Calculated properties

gas-phase reaction Zn(tBu)2 → Zn(tBu) + tBu by a collision-limit estimate on ωB97M-V//PBE0-D3(BJ) (remark: not checked against measurements) => log10 of an upper bound on the high-pressure rate constant in s⁻¹ (200 °C) -5.3, log10 of an upper bound on the high-pressure rate constant in s⁻¹ (300 °C) -0.9, log10 of an upper bound on the high-pressure rate constant in s⁻¹ (400 °C) 2.3